Calculated properties

r2SCAN+SOC run on monoclinic GaAl2N3 in Cm, mobile electrons finished: thermopower at 300 K for a doping level of 1e+18 cm⁻³ = -328 μV/K, thermopower at 300 K for a doping level of 1e+19 cm⁻³ = -148 μV/K, thermopower at 300 K for a doping level of 1e+20 cm⁻³ = -40 μV/K